Computed values

Formula & Space group & System & Theory & Remark & Result \\
\hline
monoclinic LaRhSi$_2$ (lanthanum rhodium silicide) & P2$_1$/m, no. 11 & (010) facet, d$_{slab}$ = 8.2 Å & GGA-PBEsol & - & average DOS within approximately ±0.2 eV of the Fermi level 0.631 states/eV per atom \\
tetragonal intermetallic Hf$_5$Rh$_4$Zn & P4/mmm, no. 123 & (110) facet, d$_{slab}$ = 9.3 Å & r²SCAN & - & average DOS within approximately ±0.2 eV of the Fermi level 0.586 states/eV per atom \\
tetragonal intermetallic Ti$_4$CoCu$_3$ & I4mm, no. 107 & - & DFT-LDA & - & average DOS within approximately ±0.2 eV of the Fermi level 0.824 states/eV per atom \\
UReB4 & Cmmm & (010) surface, 9.3 Å film & rVV10+SOC & - & average DOS within approximately ±0.2 eV of the Fermi level 0.823 states/eV per atom \\
tetragonal Zr$_2$Ti$_2$CrN$_5$ (zirconium titanium chromium nitride) & I4mm, no. 107 & (110) facet, d$_{slab}$ = 6.6 Å & GGA-PBEsol & not the ground state & average DOS within approximately ±0.2 eV of the Fermi level 0.330 states/eV per atom; degree of spin polarisation around E$_F$ -7.27 %; largest atomic spin magnetic moment 2.475 μ_B \\
cubic intermetallic Co$_3$Ni & Pm$\bar{3}$m, no. 221 & (111) facet, d$_{slab}$ = 8.0 Å & GGA-PBEsol & - & average DOS within approximately ±0.2 eV of the Fermi level 1.065 states/eV per atom; largest atomic spin magnetic moment 1.767 μ_B \\
W4Rh5Zn & P4/mmm & (110) surface, 5.8 Å film & GGA-PBEsol & - & average DOS within approximately ±0.2 eV of the Fermi level 0.908 states/eV per atom \\
rhombohedral Pd$_3$S$_2$ (palladium sulfide) & R32, no. 155 & (10$\bar{1}$1) facet, d$_{slab}$ = 8.7 Å & DFT-LDA & - & average DOS within approximately ±0.2 eV of the Fermi level 0.451 states/eV per atom \\